Computed values

crystal & symmetry & system & method & remark & result & experimental value \\
\hline
Mn₂Rh₃Ge (manganese rhodium germanide) & - & thin film exposing the (010) face, around 13 Å in thickness, indices relative to the ordered structure's axes, outermost Mn exchanged for Cr & DFT (PBEsol) & - & mean density of states in a window of roughly ±0.2 eV centred on EF 0.774 states/eV per atom; spin polarisation near the Fermi level 58.69 %; highest spin moment of any atom 3.661 μ_B & - \\
gray arsenic & - & 2D form, 1 layer thick & HSEsol & - & calculated E_gap 2.29 eV & bulk As (grey amorphous): band gap 1.2 eV (300 K) \\
PdAgF₄ (palladium silver fluoride) & C2/c, No. 15 & Se-on-F substitution (2-fold site), on 1 of 16 sublattice sites & AM05 & - & mean density of states in a window of roughly ±0.4 eV centred on EF 0.325 states/eV per atom & - \\
α-magnesium sesquicarbide & - & Re-on-Mg substitution, on 1 of 16 sublattice sites & r2SCAN meta-GGA & - & lattice constant a 5.254 Å; lattice parameter b 6.440 Å; unit-cell edge length c 3.677 Å; mean dopant-site bond length (CN = 5) 2.098 Å; change in cell volume per atom -0.678 % & - \\
intermetallic Sr₂Ag₃AlSn₄ & P4̄m2, No. 115 & neutral Ag vacancy (5-fold site), 30-atom supercell & r2SCAN meta-GGA & - & mean density of states in a window of roughly ±0.4 eV centred on EF 0.298 states/eV per atom & - \\
Ge₂MgO₇Sn & C2, No. 5 & S-on-O substitution (site 3 of 4), with 14.3% sulfur & HSE06 hybrid DFT & - & lattice constant a 7.315 Å; lattice parameter b 8.399 Å; unit-cell edge length c 4.929 Å; mean dopant-site bond length (CN = 2) 2.200 Å; change in cell volume per atom 8.502 % & - \\
intermetallic TaPt₈(0 0 1) surface & I4/mmm, No. 139 & 5.9 Å thin film & r2SCAN meta-GGA & - & workfunction 5.31 eV & - \\
HNa₃Te & Pm3̄m, No. 221 & Bi-on-Te substitution, on 1 of 8 sublattice sites & DFT-LDA & - & calculated widest DOS gap near the Fermi level EF 1.615 eV; calculated energy of the lowest unoccupied state relative to the highest occupied state 0.000 eV & - \\
MoFeRh14 & P4/mmm & neutral Fe-on-Rh antisite (site 4 of 5), 32-atom cell & r2SCAN meta-GGA & doubtful & mean radial shift ⟨Δr⟩ of the defect's first neighbours (negative if inward) -0.013 Å; maximum atomic displacement in the host lattice 0.026 Å & - \\
scandium(III) selenide (Sc₂Se₃) & P2₁/m, No. 11 & (0 1 0) facet, 9.5 Å thin film & HSE06 hybrid DFT & - & calculated E_gap 2.19 eV & bulk Sc2Se3 (Fddd): band gap 2.13 eV \\
intermetallic Pt₇Ag₆(101̄1) surface & R3̄m, No. 166 & 9.0 Å thin film & HSE06 hybrid DFT & doubtful: it includes the strain energy of another functional's geometry & surface formation energy 1.22 J/m^2 & - \\
intermetallic NbPd₄(1 0 0) surface & I4/m, No. 87 & 12.5 Å thin film & WC & - & calculated E_gap 0.00 eV & - \\